formula, space group, system, theory, remark, result
monoclinic AsGaInP, #8, +3% uniaxial strain along [001], DFT-r2SCAN, -, V/N 24.6 Å³/atom
tetragonal BSb2Sc4, #139, -, N12, without LO-TO splitting, ω_max(Γ) 639 cm-1
tetragonal FeMgSc2, #123, +1% biaxial strain in the (001) plane, HSE12, -, V/N 19.5 Å³/atom
orthorhombic Hf2InTi2, #47, +2% biaxial strain in the (001) plane, DFT-r2SCAN, -, DOS within ~0.2 eV of EF 0.906 states/eV per atom; mean in-plane stress σ∥ (positive = tensile) 3.319 GPa
cubic Cr5MgS8, #216, -, WC, -, magnetic moment per atom 1.14 μB per atom
C5H5NO, P41212, -, rVV10, doubtful, CBM effective mass 3.97 m₀
tetragonal Co4Ru5, #139, +2% uniaxial strain along [110], DFT-r2SCAN, -, lattice parameter along the a axis 7.767 angstrom; unit-cell edge length c 3.640 angstrom; mass density 11.21 g/cm3; mean distance to the closest neighbouring atom 2.546 angstrom; shortest Co nearest-neighbour distance 2.543 angstrom; largest Co–ligand distance in the first coordination shell 2.609 angstrom
tetragonal BaNiP4Pd, #119, -1% uniaxial strain along [100], DFT-HSE06, -, V/N 18.5 Å³/atom
TiFeCoGe, F-43m, -, DFT-r2SCAN, -, mass density 8.124 g/cm3; mean distance to the closest neighbouring atom 2.500 angstrom; lattice parameter along the a axis 5.773 angstrom; mean bond length between the Ti site and its 8 nearest neighbours 2.500 angstrom
GeS2, P3121, -, HSE06+D3(BJ), -, calculated minimum direct energy gap 3.063 eV
tetragonal CaO3Ti, -, -3% biaxial strain in the (001) plane, DFT-PBEsol, -, strain-induced change in total energy 21.89 meV per atom; mean in-plane stress σ∥ (positive = tensile) -10.97 GPa
tetragonal CoIn8Y2, #123, on the lattice of Sc2CoIn8, GAM, -, DOS within ~0.4 eV of EF 0.420 states/eV per atom
Cr2BiTe6, P-31m, -, DFT-PBEsol, -, mass density 7.270 g/cm3; mean distance to the closest neighbouring atom 2.728 angstrom; lattice parameter along the a axis 7.098 angstrom; unit-cell edge length c 5.646 angstrom; mean bond length between the Bi site and its 6 nearest neighbours 3.051 angstrom
monoclinic C3Sn7, #8, -, DFT-r2SCAN, -, mean distance between the Sn site and its first-shell neighbors 2.679 angstrom
tetragonal FeTa2W, #123, no spin, DFT-r2SCAN, doubtful: it includes the strain energy of another functional's geometry, energy relative to the ferromagnetically initialized state 239.8 meV per Fe atom
Hf4Zn2Sn5, P2/m, -, DFT-HSE06, -, enthalpy of formation -0.18 eV/atom